DFT results

[harmonic transition-state theory on optB88-vdW//rev-vdW-DF2] loss of one F atom from adsorbed SiF₂ to the Ir(111) surface, leaving SiF* and F* (remark: the same calculation in rev-vdW-DF2 missed its lab check on barriers): log10 of the forward rate constant in s⁻¹ (200 °C) = -1.3, log10 of the forward rate constant in s⁻¹ (300 °C) = 1.1, log10 of the forward rate constant in s⁻¹ (400 °C) = 2.8, log10 of the backward rate constant in s⁻¹ (300 °C, per site at unit coverages) = 11.9, log10 of the reaction probability per collision from the gas (300 °C) = 0.0
[harmonic transition-state theory on RPBE//rev-vdW-DF2] HF* + O* → OH* + F* on Cu(111) (remark: a lower minimum lies just before the saddle): log10 of the forward rate constant in s⁻¹ (200 °C, per site at unit coverages) = 11.7, log10 of the forward rate constant in s⁻¹ (300 °C, per site at unit coverages) = 11.6, log10 of the forward rate constant in s⁻¹ (400 °C, per site at unit coverages) = 11.5
[harmonic transition-state theory on rev-vdW-DF2] elementary step CH₂OH* → HCHO* + H* at the Al/Rh-terminated (110) surface of RhAl (remark: this method missed its lab check on barriers): log10 of the forward rate constant in s⁻¹ (200 °C) = 9.4, log10 of the forward rate constant in s⁻¹ (300 °C) = 9.9, log10 of the forward rate constant in s⁻¹ (400 °C) = 10.4, log10 of the backward rate constant in s⁻¹ (300 °C, per site at unit coverages) = 5.8
[harmonic transition-state theory on RPBE//rev-vdW-DF2] reaction Ru(EtCp)* → Ru* + (EtCp)* on Ru(0001) (remark: DFT didn't follow the whole path): log10 of the forward rate constant in s⁻¹ (200 °C) = -4.7, log10 of the forward rate constant in s⁻¹ (300 °C) = -1.9, log10 of the forward rate constant in s⁻¹ (400 °C) = 0.2, log10 of the backward rate constant in s⁻¹ (300 °C, per site at unit coverages) = 5.3